Computed values

With r2SCAN (our DFT code, four layers), we obtain for oxygen on Pd(111) at -3% strain an adsorption energy E_ads of O at 1/4 monolayer of -1.33 eV, an adsorption energy of oxygen on increasing the coverage from 1/4 to 1/2 ML of -0.45 eV, a differential Ead of O (θ from 1/2 to 1 ML) of 1.04 eV, a work function change at 1/4 ML of 0.52 eV and a perpendicular O vibrational frequency at 1/4 ML of 494 cm⁻¹.
Calculations on the Σ3 twist (110) molybdenum grain boundary with S substituting for Mo at the site of small atomic volume with PET-MAD (a learned potential) yield a ΔE_seg per defect of -0.824 eV, a grain boundary energy per unit area of 0.0267 J m⁻² and a grain boundary excess volume of 0.669 Å.
With hybrid DFT (HSE06), we obtain for the As atom jumping along Si(0)–Si(III)–O in Si(001)/SiO2 interface model A (entry 2, Si–Si = 2.33 Å, Si–O–Si = 124°) at strain ε = -1.2% a defect formation energy E_form, taking the atom in crystalline silicon as the reference of 1.92 eV and an energy difference for the hop (final minus initial) of 2.02 eV.
With PET-MAD (a learned potential), we obtain for Si(111)/SiO2 interfacial Li hop (strain -1.5%, path Si⁰-Si³⁺-O, model E, entry no. 1, r(Si-Si) = 2.33 Å, θ(Si-O-Si) = 114°) a defect formation energy E_form, taking the atom in crystalline silicon as the reference of -0.312 eV and an activation energy for migration of 0 eV.
With PET-MAD (a learned potential), we obtain for O-covered Y(0001) an adsorption energy E_ads of O at 1/4 monolayer of -7.25 eV, an adsorption energy of oxygen on increasing the coverage from 1/4 to 1/2 ML of -7.14 eV, a differential Ead of O (θ from 1/2 to 1 ML) of -7.31 eV and a perpendicular O vibrational frequency at 1/4 ML of 357 cm⁻¹.
With r2SCAN (our DFT code, relaxing), we obtain for a Σ11(113) grain boundary in Co with N in hole 1 a ΔE_seg per defect of -0.23 eV, a grain boundary energy per unit area of 0.195 J m⁻² and a grain boundary excess volume of 0.404 Å.
With PET-MAD (a learned potential), we obtain for Si hopping along Si⁴⁺-NH(for O)-Si⁴⁺ in amorphous SiO2, model G (across 21: Si-O-Si 130°) at +5.0% strain a defect formation energy E_form, taking the atom in crystalline silicon as the reference of 3.58 eV and an activation energy for migration of 0.466 eV.
Calculations on Ir Σ3(111) with substitutional Cl at one expanded GB site in a cell of 2 times the boundary area with LDA (CP2K, on a learned potential's structure, mesh ang: 40, transmission mesh ang: 160) yield an area-specific resistance of 0.7085 fΩ m².